Simulation summary

| formula | symmetry | functional | remark | heat of formation [eV per atom] |
|---|---|---|---|---|
| monoclinic Mo2Ti2C3 | C2/m, No. 12 | DFT (PBEsol) | - | -0.64 |
| tetragonal SnHgCs2Se4 | I-4, No. 82 | r2SCAN meta-GGA | - | -0.88 |
| tetragonal PdMoV | P4/nmm, No. 129 | rMS-RPBEl | - | -0.19 |
| LaRhP | I41md | r²SCAN+rVV10 | - | -1.40 |
| orthorhombic AlMgCa | Imma, No. 74 | OFR2 | - | -0.21 |
| hexagonal InZr4C2Se | P-6m2, No. 187 | DFT-LDA | - | -1.07 |
| trigonal TiSi4C5 | P3m1, No. 156 | r2SCAN meta-GGA | - | -0.29 |
| orthorhombic Ca3SeTe2 | Immm, No. 71 | DFT (PBEsol) | - | -1.77 |
| cubic Al2Rh6B | Fm-3m, No. 225 | HSE06 hybrid DFT | doubtful: it includes the strain energy of another functional's geometry | -0.70 |
| tetragonal GaTi4Si | I422, No. 97 | BEEF-vdW | - | -0.47 |
| tetragonal W2SiP | P4mm, No. 99 | RPA@r²SCAN | - | -0.24 |
| tetragonal W3Hf | P4/mmm, No. 123 | r²SCAN+SOC | - | 0.11 |
| orthorhombic Hf3Se | Cmcm, No. 63 | SevenNet-0 (machine-learned potential) | doubtful: it relaxed to a cell whose proportions differ from the given one's by over 8% | -0.66 |
| tetragonal IrRuHfY | I4/mmm, No. 139 | r²SCAN+SOC | - | -0.82 |
| orthorhombic Ga2InAg3Pd3Pt3 | Cmm2, No. 35 | r2SCAN meta-GGA | - | -0.39 |
| orthorhombic Ba4Zn4SiGePb2 | Imm2, No. 44 | HSE06 hybrid DFT | - | -0.47 |